initially bare Al(100), then modified (added Cl: 6.3 per nm²), recoil ejection of AlCl from the surface, kick along the outward normal to the group fragment of 1 Al and 1 Cl as a whole with ligands that it shared with its neighbours, which has 7 Al-Al and 1 Cl-Al bonds to the surface and whose Al lies 5.03 Å below the highest atom, 1.27 nm² cell at 0 K, one trajectory after a recoil of 4.885 eV by r2SCAN molecular dynamics -> rise of the fragment of 1 Al and 1 Cl (at 14.59 fs) 0.56 Å, rise of the fragment of 1 Al and 1 Cl (at 26.99 fs) 1.00 Å, rise of the fragment of 1 Al and 1 Cl (at 43.02 fs) 1.52 Å, rise of the fragment of 1 Al and 1 Cl (at 63.32 fs) 2.06 Å, rise of the fragment of 1 Al and 1 Cl (at 86.59 fs) 2.57 Å, rise of the fragment of 1 Al and 1 Cl (at 109.96 fs) 3.01 Å